Simulation summary

Within r²SCAN+rVV10 + harmonic transition-state theory on rescaled r²SCAN geometries and vibrations, diffusion of interstitial B in cobalt aluminide (CoAl) (space group Pm-3m) (remark: not checked against measurements; run without spin, though r2SCAN would give the crystal moments; most of the impurity would be trapped at vacancies, so a measured diffusivity would be lower) is found to have a log10 diffusivity (m²/s, T = 100 °C) of -17.7, a log10 diffusivity (m²/s, T = 400 °C) of -12.7, a log10 diffusivity (m²/s, T = 800 °C) of -10.3, a diffusion activation energy Q (from the slope of the Arrhenius plot at 400 °C) of 0.84 eV and a log10 of the diffusion pre-exponential factor D_0 (m²/s) at 400 °C of -6.3.
a 3-monolayer-thick MoS2 film stacked AbA/BcB/AbA (planes listed from the bottom, A/B/C for anions, doped via symmetric top and back gates, Fermi-Dirac smearing of 300 K, coordinates frozen, lower vacuum potential subtracted from upper, both extrapolated to halfway between the outermost atoms) was studied in DFT (LDA) (remark: the same calculation in r2SCAN+rVV10 missed its lab check), where its electrostatic potential difference across the stack at a hole concentration of 3×10¹³ cm⁻² equals 0.0 mV, its electrostatic potential difference across the stack at a hole concentration of 1×10¹³ cm⁻² equals 0.0 mV, its electrostatic potential difference across the stack at a hole concentration of 0.3×10¹³ cm⁻² equals 0.0 mV, its potential step at charge neutrality equals 0.0 mV, its electrostatic potential step at n_e = 0.3×10¹³ cm⁻² equals 0.0 mV and its electrostatic potential step at n_e = 1×10¹³ cm⁻² equals 0.0 mV.
Within transition-state theory with Eckart tunneling on ωB97M-V//ωB97X-D3(BJ), the gas-phase ligand-exchange reaction Rh(CH2CHCH2)(CO)2 + BH3 → RhH(CO)2 + BH2CH2CHCH2 (remark: not checked against measurements; in ωB97M-V at 300 °C it's limited by the products' separation, so only an upper bound; overstated, as the saddle lies below the reactants) is found to have a log10 of the bimolecular rate constant in cm³/(molecule·s) at 100 °C (high-pressure limit) of -19.5, a log10 of the bimolecular rate constant in cm³/(molecule·s) at 200 °C (high-pressure limit) of -16.8, a log10 of the bimolecular rate constant in cm³/(molecule·s) at 300 °C (high-pressure limit) of -15.0 and a log10 of the bimolecular rate constant in cm³/(molecule·s) at 400 °C (high-pressure limit) of -13.7.
Within r²SCAN+rVV10, the etch step COF2(g) → COF (on 1 Mg and 1 O) + F (on 2 Mg) (COF2 breaking its C-F bond) on bare MgO(100) (1.41 nm² cell) (remark: the path starts from an adduct; the saddle covers only a later part of the step; the saddle may be that of another motion) is found to have a zero-point correction to the activation barrier (from the start of the path) of 0.00 eV.
gaseous TaClBr2⁻ (quartet, anion of: dibromochlorotantalum) was studied in ωB97X-D3(BJ), where its ω_harm (mode 1 of 6, numbered by increasing wavenumber) equals 32 cm-1, its ω_harm (mode 2 of 6, numbered by increasing wavenumber) equals 46 cm-1, its ω_harm (mode 3 of 6, numbered by increasing wavenumber) equals 62 cm-1, its ω_harm (mode 4 of 6, numbered by increasing wavenumber) equals 212 cm-1, its ω_harm (mode 5 of 6, numbered by increasing wavenumber) equals 240 cm-1 and its ω_harm (mode 6 of 6, numbered by increasing wavenumber) equals 331 cm-1.
Within DFT (r2SCAN), Hg substituting for Hf in monoclinic hafnia (spin-polarized, total moment 1 μB at charge state +1 and 0 μB at charge state 0) (remark: such values missed their lab check) is found to have an energy released on relaxing charge state +1 from the equilibrium geometry of charge state 0 to its own of 0.69 eV, a Huang–Rhys factor for lattice relaxation after the charge-state change 0 → +1, evaluated in charge state +1 of 37, a ħΩ (charge +1, +1/0 configuration coordinate) of 12 meV, an energy released on relaxing charge state 0 from the equilibrium geometry of charge state +1 to its own of 1.08 eV, a Huang–Rhys factor for lattice relaxation after the charge-state change +1 → 0, evaluated in charge state 0 of 59 and a ħΩ (charge 0, +1/0 configuration coordinate) of 14 meV.
Within RPBE, pseudomorphic Co on Pt(100) (remark: the same calculation in r2SCAN+rVV10 missed its lab check on wetting) is found to have a formation energy per atom of monolayer 1 relative to the unstrained bulk metal (negative = wetting) of 0.19 eV, an incremental formation energy per atom of layer 2 vs. unstrained bulk metal of 0.05 eV, an incremental formation energy per atom of layer 3 vs. unstrained bulk metal of 0.11 eV, an areal energy cost of depositing the first monolayer from the bulk metal (negative if favorable) of 0.39 J/m2, an E_b(1 ML) = (E_slab + N E_atom − E_ML/slab)/N of 4.16 eV and an energy of the substrate-capped first monolayer relative to the uncapped overlayer, per film atom of -0.61 eV.
An O atom (neighbours Zn at 1.91 Å (which has 4 O), Zn at 1.97 Å (3 O), In at 2.18 Å (5 O), In at 2.48 Å (6 O); 3.02 Å from the defect) at interstitial H (charge -1; as H on metal; nearest metals Zn at 1.6 Å, Zn at 1.8 Å, In at 2.6 Å, In at 2.8 Å and Zn at 3.2 Å) in indium zinc oxide (amorphous, 1 In per 1 Zn) was studied in LAK on r²SCAN geometries (remark: such values missed their lab check; a learned potential made the glass; usually not the lowest form at this charge; includes a lasting rearrangement of the glass), where its ¹⁷O quadrupolar coupling constant C_Q equals 2.23 MHz and its electric field gradient asymmetry parameter equals 0.64.